Relaxed structures from a DFT study of interstitial Cu at the Al core of the 30° Shockley partial in AlAs (F-43m)

They can include metastable forms and reference structures, such as a clean host or a free molecule. Learned potentials proposed many of the starting structures, and made any amorphous part.

The defect in the dipole's cell (Al288As288Cu, net moment 1 μB), relaxed in r2SCAN:
577
Lattice="21.4726 -19.6914 0.9582 20.3661 19.6914 -0.876 0 0 16.0645" pbc="T T T"
As 12.512 9.418 -0.381
Al 14.847 10.229 -0.259
Al 28.768 10.246 -0.306
As 17.216 6.143 -0.208
As 24.185 6.134 -0.171
Al 19.539 6.953 -0.173
Al 26.492 6.955 -0.223
As 19.514 9.412 -0.188
As 26.466 9.408 -0.229
Al 21.835 10.227 -0.18
As 14.874 12.696 -0.236
Al 17.21 13.508 -0.159
Al 24.155 13.506 -0.173
Al 24.25 3.679 -0.113
As 21.838 12.686 -0.146
As 17.272 15.97 -0.071
As 24.181 15.964 -0.097
Al 15.212 0.409 0.029
Al 22.067 0.401 0.027
Al 19.609 16.804 -0.044
As 12.961 -0.449 0.092
Al 26.901 -2.866 0.223
Al 12.996 -2.909 0.271
As 29.335 -6.957 0.38
As 31.666 -3.609 0.366
Al 10.743 -6.281 0.467
Al 31.663 -6.099 0.469
As 10.758 -3.872 0.472
As 8.403 -7.008 0.6
Al 6.12 -2.885 0.721
Al 34.01 -2.834 0.767
As 6.18 -0.417 0.881
Al 3.934 0.436 0.965
As 41.268 -0.423 1.067
As 34.155 -0.344 1.137
Al 38.982 0.419 1.127
As 4.238 2.885 1.21
Al 6.604 3.676 1.281
As 6.656 6.143 1.375
Al 34.58 3.791 1.475
As 34.593 6.225 1.513
Al 9.002 6.93 1.549
Al 11.346 10.263 1.604
As 11.436 2.814 1.66
As 32.242 3.089 1.656
As 13.705 6.137 1.704
Al 29.945 7.022 1.675
As 29.938 9.46 1.686
Al 13.756 3.673 1.779
Al 27.707 3.692 1.843
As 20.707 6.135 1.843
As 27.659 6.148 1.78
Al 16.035 6.954 1.786
Al 23.022 6.951 1.837
As 16.021 9.417 1.761
As 22.994 9.407 1.825
Al 18.349 10.23 1.817
Al 25.307 10.224 1.789
As 25.302 12.677 1.819
As 9.571 -0.607 1.859
As 30.049 -0.438 1.938
As 18.458 2.863 1.888
As 25.413 2.858 1.901
Al 20.772 3.679 1.904
As 18.365 12.691 1.851
Al 20.69 13.51 1.872
Al 23.064 16.806 1.937
As 23.252 -0.422 2.039
Al 11.76 0.388 2.046
Al 18.608 0.41 2.045
Al 25.553 0.402 2.009
As 20.74 15.97 1.956
As 16.311 -0.414 2.083
As 18.769 -16.812 2.214
Al 21.088 -15.981 2.173
As 21.148 -13.522 2.248
Al 21.139 -6.146 2.249
As 21.078 -3.69 2.178
Al 16.433 -2.87 2.202
Al 23.393 -2.876 2.182
Al 16.542 -12.673 2.309
Al 23.473 -12.705 2.257
As 16.535 -10.224 2.332
As 23.492 -10.244 2.282
Al 18.85 -9.414 2.285
Al 25.82 -9.433 2.326
As 18.824 -6.959 2.266
As 25.809 -6.971 2.296
Al 14.181 -6.159 2.344
As 14.137 -3.704 2.292
As 28.09 -3.693 2.272
Al 30.411 -2.845 2.315
Al 28.136 -6.154 2.366
Al 9.565 -2.986 2.427
Al 32.148 0.685 2.366
As 30.496 -10.278 2.464
Al 11.896 -9.446 2.464
As 11.884 -7.006 2.489
As 32.836 -6.944 2.508
Al 7.245 -6.197 2.623
Al 35.174 -6.14 2.706
As 7.256 -3.752 2.684
As 35.22 -3.66 2.777
Al 7.523 0.396 2.815
Al 37.585 -2.877 2.893
As 2.832 -0.421 2.973
Al 0.548 0.421 3.029
As 37.777 -0.416 3.091
Al 35.489 0.427 3.185
As 7.814 2.826 3.281
As 35.663 2.887 3.448
Al 33.435 7.007 3.549
Al 10.186 3.588 3.603
As 10.181 6.077 3.586
As 12.512 9.419 3.635
Al 31.103 3.825 3.744
As 31.105 6.253 3.671
Al 12.509 6.939 3.689
Al 28.778 10.253 3.711
As 28.867 2.849 3.84
As 14.948 2.857 3.825
As 17.213 6.136 3.808
As 24.191 6.137 3.844
Al 19.537 6.951 3.844
Al 26.498 6.964 3.794
As 19.516 9.411 3.827
As 26.472 9.417 3.787
Al 14.843 10.244 3.752
Al 21.837 10.229 3.837
As 14.861 12.717 3.771
Al 24.166 13.512 3.843
As 21.946 2.859 3.922
Al 17.273 3.677 3.878
Al 24.25 3.68 3.903
As 21.847 12.689 3.869
Al 17.199 13.517 3.856
As 17.25 15.98 3.945
As 24.214 15.974 3.918
Al 22.088 0.404 4.036
Al 28.966 0.372 3.988
Al 19.588 16.807 3.972
As 19.792 -0.417 4.051
As 26.672 -0.429 4.054
Al 15.103 0.405 4.064
As 22.225 -16.809 4.174
Al 17.613 -15.98 4.231
Al 24.559 -15.983 4.183
As 17.604 -3.693 4.208
As 24.569 -3.7 4.213
Al 19.908 -2.872 4.177
Al 26.888 -2.877 4.25
As 12.789 -0.43 4.154
As 17.673 -13.52 4.302
As 24.629 -13.522 4.267
Al 19.991 -12.7 4.264
Al 26.966 -12.713 4.332
As 20.003 -10.24 4.291
As 26.996 -10.245 4.346
Al 22.325 -9.425 4.287
As 15.353 -6.97 4.339
As 22.305 -6.967 4.266
Al 24.629 -6.157 4.29
Al 17.66 -6.147 4.276
Al 12.96 -2.883 4.29
As 13.069 -10.248 4.445
Al 15.376 -9.42 4.353
Al 29.331 -9.43 4.449
As 29.342 -6.95 4.397
As 31.699 -3.593 4.383
Al 10.703 -6.159 4.49
Al 31.67 -6.087 4.485
As 10.662 -3.691 4.499
As 8.4 -6.992 4.617
Al 6.171 -2.893 4.735
Al 34.075 -2.852 4.811
As 6.377 -0.428 4.849
Al 4.064 0.414 4.955
Al 32.272 0.672 4.952
As 41.196 -0.419 5.086
As 34.416 -0.437 5.223
Al 38.901 0.418 5.15
As 4.261 2.873 5.219
Al 6.617 3.672 5.283
As 6.662 6.14 5.382
Al 34.569 3.773 5.49
As 34.596 6.213 5.537
Al 9.006 6.93 5.561
Al 11.344 10.263 5.62
As 11.401 2.793 5.69
As 32.284 3.001 5.692
As 13.696 6.123 5.722
Al 29.949 7.017 5.704
As 29.939 9.457 5.706
Al 13.738 3.653 5.802
Al 27.705 3.691 5.84
As 27.659 6.147 5.794
Al 16.027 6.949 5.799
As 16.016 9.415 5.769
As 22.994 9.405 5.841
Al 18.346 10.228 5.829
Al 25.308 10.22 5.807
As 25.299 12.672 5.84
As 18.464 2.864 5.903
As 25.409 2.858 5.916
Al 20.778 3.678 5.921
As 20.71 6.135 5.859
Al 23.026 6.949 5.853
As 18.364 12.69 5.858
Al 20.689 13.511 5.882
Al 23.065 16.81 5.94
As 30.265 -0.371 5.976
Al 18.621 0.409 6.037
Al 25.521 0.401 6.045
As 20.742 15.972 5.959
As 16.33 -0.419 6.053
As 23.229 -0.425 6.068
As 18.742 -16.813 6.225
Al 21.067 -15.983 6.188
As 21.074 -3.692 6.2
Al 16.434 -2.874 6.206
Al 23.387 -2.879 6.202
Al 11.631 0.373 6.193
As 21.14 -13.522 6.264
Al 16.539 -12.677 6.327
Al 23.467 -12.7 6.274
As 23.492 -10.239 6.298
Al 18.848 -9.415 6.304
Al 25.823 -9.427 6.344
As 18.821 -6.961 6.287
As 25.818 -6.963 6.312
Al 14.184 -6.164 6.349
Al 21.136 -6.148 6.268
As 14.139 -3.711 6.283
As 28.118 -3.672 6.285
Al 30.445 -2.808 6.323
As 16.534 -10.227 6.353
Al 28.148 -6.139 6.381
As 30.496 -10.28 6.479
Al 11.896 -9.451 6.457
As 11.886 -7.011 6.453
As 32.834 -6.946 6.526
Al 7.242 -6.209 6.65
Al 9.546 -2.987 6.604
Al 35.175 -6.156 6.741
As 7.24 -3.766 6.729
As 35.222 -3.691 6.837
Al 37.576 -2.878 6.926
As 2.851 -0.414 6.933
Al 0.56 0.421 7.002
Al 7.388 0.422 6.96
As 9.562 -0.598 7.141
As 37.757 -0.417 7.162
Al 35.465 0.443 7.281
As 7.782 2.851 7.31
As 35.663 2.897 7.477
Al 10.169 3.595 7.629
As 10.174 6.081 7.604
Al 33.43 7.009 7.564
Al 31.115 3.764 7.711
As 31.116 6.209 7.687
Al 12.505 6.938 7.705
As 12.511 9.417 7.65
Al 28.775 10.234 7.733
As 14.963 2.858 7.838
As 17.215 6.144 7.821
Al 26.5 6.95 7.814
As 19.513 9.413 7.841
As 26.468 9.403 7.806
Al 14.848 10.227 7.769
As 14.875 12.693 7.789
Al 29.023 0.433 7.936
As 21.948 2.857 7.942
As 28.854 2.882 7.851
Al 17.279 3.686 7.89
Al 24.257 3.677 7.924
As 24.189 6.133 7.863
Al 19.538 6.954 7.858
Al 21.834 10.228 7.851
As 21.836 12.687 7.884
Al 17.209 13.508 7.87
Al 24.153 13.507 7.859
As 24.179 15.964 7.934
As 26.727 -0.416 8.041
As 17.273 15.969 7.955
Al 19.607 16.805 7.985
As 12.961 -0.45 8.124
As 19.765 -0.415 8.075
Al 15.212 0.409 8.061
Al 22.068 0.401 8.062
As 22.225 -16.81 8.178
Al 24.562 -15.986 8.188
As 17.591 -3.689 8.227
As 24.581 -3.692 8.226
Al 19.898 -2.87 8.194
Al 17.61 -15.98 8.255
As 17.673 -13.52 8.32
As 24.63 -13.524 8.275
Al 19.99 -12.699 8.282
Al 26.969 -12.722 8.343
As 20.006 -10.24 8.307
Al 22.327 -9.424 8.304
As 22.31 -6.965 8.281
Al 24.633 -6.152 8.305
Al 17.651 -6.145 8.293
Al 12.996 -2.91 8.303
Al 26.902 -2.867 8.257
As 26.996 -10.252 8.361
Al 15.367 -9.419 8.37
As 15.341 -6.966 8.358
As 29.339 -6.955 8.413
As 31.688 -3.602 8.402
As 13.054 -10.234 8.463
Al 29.33 -9.434 8.464
Al 10.743 -6.284 8.501
Al 31.667 -6.09 8.502
As 10.758 -3.874 8.505
As 8.406 -7.017 8.635
Al 6.118 -2.885 8.752
Al 34.043 -2.827 8.842
As 6.178 -0.417 8.911
Al 3.931 0.436 8.993
As 41.267 -0.423 9.093
Al 38.978 0.414 9.148
As 34.206 -0.377 9.235
As 4.237 2.885 9.24
Al 6.603 3.675 9.312
As 6.655 6.142 9.407
Al 34.554 3.756 9.518
As 34.59 6.2 9.551
Al 9.002 6.929 9.581
Al 11.345 10.26 9.636
As 11.435 2.813 9.692
As 32.247 3.017 9.715
As 13.705 6.136 9.736
Al 29.963 6.991 9.718
As 29.945 9.438 9.724
Al 13.756 3.672 9.811
As 27.667 6.141 9.817
Al 16.035 6.953 9.817
As 16.02 9.415 9.791
Al 18.348 10.229 9.848
Al 25.307 10.224 9.819
As 9.569 -0.607 9.888
As 18.457 2.864 9.92
As 25.426 2.857 9.938
Al 20.772 3.679 9.936
Al 27.727 3.684 9.881
As 20.706 6.136 9.874
Al 23.022 6.952 9.868
As 22.992 9.408 9.856
As 18.364 12.69 9.881
As 25.301 12.677 9.85
Al 20.689 13.51 9.903
As 30.083 -0.433 9.974
Al 25.56 0.401 10.044
As 20.74 15.97 9.986
Al 23.063 16.806 9.968
As 16.311 -0.415 10.115
As 23.257 -0.421 10.073
Al 11.759 0.388 10.078
Al 18.607 0.41 10.077
As 18.759 -16.815 10.238
Al 21.077 -15.983 10.201
As 21.078 -3.691 10.21
Al 16.432 -2.871 10.234
Al 23.393 -2.876 10.214
As 21.145 -13.524 10.279
Al 16.533 -12.683 10.342
Al 23.47 -12.706 10.288
As 23.491 -10.245 10.314
Al 18.847 -9.417 10.318
As 18.823 -6.962 10.299
As 25.81 -6.972 10.328
Al 21.138 -6.147 10.281
As 14.137 -3.706 10.325
As 28.094 -3.693 10.304
Al 30.416 -2.841 10.34
Al 32.219 0.658 10.331
As 16.533 -10.232 10.365
Al 25.82 -9.434 10.358
Al 14.18 -6.161 10.377
Al 28.137 -6.153 10.397
As 30.495 -10.28 10.496
Al 11.896 -9.451 10.498
As 11.883 -7.01 10.523
As 32.838 -6.949 10.54
Al 9.563 -2.987 10.458
Al 7.243 -6.197 10.653
Al 35.183 -6.169 10.746
As 7.254 -3.752 10.715
As 35.244 -3.706 10.823
Al 7.521 0.396 10.845
Al 37.598 -2.89 10.93
As 2.834 -0.421 11.003
As 37.826 -0.434 11.134
Al 0.55 0.42 11.056
Al 35.533 0.37 11.212
As 7.813 2.825 11.313
As 35.675 2.851 11.479
Al 10.185 3.587 11.635
As 10.18 6.075 11.618
Al 33.436 6.999 11.578
As 31.117 6.219 11.731
Al 12.508 6.936 11.721
As 12.512 9.415 11.668
Al 28.777 10.253 11.736
Al 31.145 3.779 11.768
As 17.211 6.137 11.84
Al 26.497 6.963 11.823
As 26.471 9.417 11.818
Al 14.846 10.23 11.789
As 14.868 12.698 11.811
As 28.888 2.847 11.889
As 14.947 2.856 11.857
Al 17.272 3.677 11.91
Al 24.251 3.68 11.932
As 24.189 6.137 11.875
Al 19.536 6.951 11.875
As 19.514 9.411 11.859
Al 21.836 10.229 11.868
As 21.846 12.69 11.901
Al 17.203 13.507 11.892
Al 24.164 13.513 11.874
As 24.212 15.974 11.949
Al 28.988 0.373 12.017
As 21.946 2.859 11.953
As 17.26 15.969 11.982
Al 19.594 16.803 12.007
As 19.791 -0.417 12.082
As 26.688 -0.428 12.087
Al 15.102 0.405 12.095
Al 22.088 0.404 12.066
As 22.223 -16.809 12.201
Al 24.558 -15.984 12.213
As 17.604 -3.694 12.241
As 24.57 -3.699 12.244
Al 19.908 -2.872 12.208
As 12.788 -0.43 12.186
Al 17.611 -15.989 12.262
As 17.673 -13.526 12.333
As 24.629 -13.522 12.298
Al 19.99 -12.702 12.295
As 20.003 -10.242 12.323
Al 22.324 -9.426 12.319
As 22.305 -6.967 12.297
Al 24.629 -6.157 12.322
Al 17.66 -6.149 12.307
Al 12.959 -2.883 12.322
Al 26.89 -2.876 12.278
Al 26.965 -12.713 12.363
As 26.996 -10.245 12.378
Al 15.375 -9.423 12.384
As 15.352 -6.972 12.372
As 29.343 -6.951 12.428
As 31.703 -3.594 12.412
As 13.069 -10.254 12.478
Al 29.331 -9.431 12.481
Al 10.702 -6.158 12.52
Al 31.672 -6.088 12.515
As 10.661 -3.69 12.53
As 8.399 -6.992 12.646
Al 6.17 -2.892 12.765
Al 34.088 -2.881 12.834
As 6.376 -0.427 12.881
Al 32.297 0.614 12.932
Al 4.064 0.414 12.987
As 41.22 -0.424 13.123
Al 38.933 0.414 13.182
As 34.454 -0.472 13.252
As 4.26 2.873 13.25
Al 6.617 3.671 13.314
As 6.662 6.139 13.413
Al 34.61 3.767 13.515
As 34.6 6.206 13.566
Al 9.005 6.928 13.593
As 11.401 2.793 13.722
Al 29.939 7.032 13.723
As 29.935 9.468 13.733
Al 11.344 10.26 13.652
As 32.334 2.945 13.803
Al 13.737 3.653 13.834
As 13.696 6.122 13.755
As 27.655 6.151 13.825
Al 16.028 6.946 13.834
As 16.018 9.41 13.808
Al 25.306 10.221 13.836
As 18.462 2.864 13.934
As 25.407 2.859 13.946
Al 27.7 3.694 13.866
As 20.708 6.135 13.89
Al 23.023 6.951 13.882
As 22.992 9.406 13.872
Al 18.347 10.225 13.864
As 18.366 12.687 13.896
As 25.298 12.674 13.871
Al 20.691 13.509 13.916
As 30.282 -0.373 14.023
Al 20.776 3.679 13.951
As 20.745 15.97 13.996
Al 23.068 16.81 13.974
As 16.329 -0.419 14.085
As 23.229 -0.425 14.098
Al 18.62 0.41 14.069
Al 25.521 0.402 14.07
Al 21.075 -15.982 14.219
As 21.074 -3.692 14.231
Al 16.434 -2.874 14.237
Al 23.388 -2.878 14.233
Al 11.631 0.373 14.224
As 18.754 -16.815 14.254
As 21.144 -13.522 14.296
Al 23.469 -12.7 14.305
As 23.493 -10.239 14.33
Al 18.849 -9.416 14.335
As 18.821 -6.961 14.319
As 25.818 -6.963 14.343
Al 21.137 -6.148 14.299
As 14.138 -3.71 14.314
As 28.115 -3.673 14.314
Al 30.44 -2.813 14.35
Al 16.544 -12.679 14.355
As 16.535 -10.229 14.385
Al 25.823 -9.427 14.375
Al 14.184 -6.162 14.38
Al 28.147 -6.14 14.411
As 30.496 -10.281 14.511
Al 11.895 -9.447 14.485
As 11.885 -7.008 14.484
As 32.833 -6.949 14.557
Al 9.546 -2.985 14.635
Al 7.241 -6.205 14.678
Al 35.177 -6.171 14.775
As 7.239 -3.763 14.76
As 35.228 -3.705 14.866
Al 37.583 -2.888 14.958
As 2.858 -0.415 14.969
Al 0.569 0.421 15.041
Al 7.388 0.422 14.993
As 9.562 -0.597 15.172
As 37.793 -0.428 15.195
Al 35.516 0.438 15.265
As 7.781 2.852 15.342
As 35.695 2.898 15.51
As 10.174 6.082 15.637
Al 33.435 7.021 15.586
Al 10.169 3.595 15.661
Al 31.077 3.822 15.732
As 31.11 6.251 15.709
Al 12.505 6.938 15.737
As 14.963 2.858 15.871
As 28.843 2.886 15.881
Al 17.279 3.685 15.923
Al 29.013 0.435 15.962
Cu 32.839 1.397 15.964
As 21.943 2.857 15.972
As 19.764 -0.415 16.106
As 26.72 -0.413 16.069
As 22.229 -16.81 16.213
Al 24.565 -15.986 16.221
Al 19.898 -2.87 16.226
Al 17.647 -15.972 16.288
As 24.631 -13.524 16.308
Al 19.998 -12.696 16.313
As 20.008 -10.237 16.339
Al 22.329 -9.422 16.336
As 22.311 -6.963 16.313
Al 24.634 -6.151 16.337
Al 17.652 -6.144 16.325
As 17.591 -3.688 16.258
As 24.58 -3.691 16.258
As 17.68 -13.514 16.352
Al 26.97 -12.722 16.375
As 26.995 -10.252 16.393
Al 15.369 -9.415 16.4
As 15.342 -6.963 16.39
As 13.055 -10.226 16.491
Al 29.329 -9.436 16.496
